Computed values

m-hafnium oxide, Sn on the Hf site, growth conditions most conducive to defect formation; r²SCAN with HSE06 band edges (remark: further charges may be stable); formation energy with the Fermi level at midgap 0.54 eV
monoclinic gallium oxide, Ir on the Ga site, 4i site, fractional coordinates 0.34, 0, 0.19, growth regime where this defect forms most readily; r²SCAN with HSE06 band edges (remark: further charges may be stable); formation energy with the Fermi level at midgap 0.45 eV
Al2 As4 Ca3 [No. 15], H interstitial, growth conditions most conducive to defect formation; r²SCAN with HSE06 band edges; formation energy with the Fermi level at midgap 0.92 eV
kyanite (Al2SiO5), Si on the Al site, 2i site, fractional coordinates 0.04, 0.32, 0.3, growth regime where this defect forms most readily; r²SCAN with HSE06 band edges; formation energy with the Fermi level at midgap 0.62 eV